Simulation summary

We ran r²SCAN+rVV10 on the reaction O-H* + Hf(OMe)4 → O-Hf(OMe)3* + MeOH (first ligand exchange) on hydroxylated α-Al2O3(0001) with 15.3 bridging OH/nm² (1.37 nm² surface cell) (remark: this method missed its lab check on barriers) and found that its activation energy with respect to the adsorbed reactant is 0.35 eV, its ETS − E(separated reactants) is -1.70 eV, its reverse activation barrier measured from the adsorbed final state is 0.63 eV and its Ea,overall incl. desorption (largest energy increase from any state to a later one) is 0.80 eV.
When the reaction Mo(C6H6)(C6H6·H)* + H2 → MoH(C6H6)(C6H6·H)* + H* (with that H on an atom that held the fragment, and then MoC12H14 leaves to the gas) on amorphous SiO2 with 4.1 OH per nm², carrying the product of O-H* + Mo(C6H6)2 → O-Mo(C6H6)(C6H6·H)* (1.45 nm² supercell) is calculated with optB88-vdW//r²SCAN+rVV10 (remark: not checked against measurements; a lower path may exist; one patch of a glass that a learned potential made; the precursor's own reaction is doubtful; the slab has a lower form), the energy barrier with respect to the adsorbed state is 0.68 eV and the energy of the transition state with respect to the separated reactants is 0.57 eV.
When the reaction N-H* + SiMe3(NMe2) → N-SiMe3* + HNMe2 (first ligand exchange) on β-Si3N4(0001) with 6.0 NH2 and 6.0 NH per nm² (1.50 nm² cell) is calculated with ωB97M-V//r²SCAN+rVV10 with a CCSD(T) cluster correction (remark: r2SCAN+rVV10 missed its lab check on barriers), the activation energy with respect to the adsorbed reactant is 1.63 eV, the ETS − E(separated reactants) is 1.09 eV, the reverse activation barrier measured from the adsorbed final state is 1.85 eV and the Ea,overall incl. desorption (largest energy increase from any state to a later one) is 1.63 eV.
When the reaction Ga(CH3)3(g) + H* → Ga(CH3)2* + CH4(g) (exchange with a surface group; the two bonds swap partners) at a surface Si atom on H-terminated Si(110) (1.25 nm² supercell) is calculated with r²SCAN+rVV10 (remark: not checked against measurements), the ΔE‡ relative to the adsorbed reactants is 1.23 eV, the barrier height measured from the separated reactants is 0.81 eV, the E(TS) − E(adsorbed products) is 1.79 eV and the overall ΔE‡ including the desorption step (greatest rise from any state to any that follows it) is 1.23 eV.